Simulation summary

At the r2SCAN+rVV10 level, the removal of one surface atom as SiF4(g) on Si(100)-(2×1):H (one H on each dimer atom) with 5.1 H per nm² replaced by F (1.18 nm² surface cell) (remark: not checked against measurements; an upper bound) shows a ΔE<sub>rem</sub> (minimum over sites found, any ligands supplied by the surface) of 4.48 eV.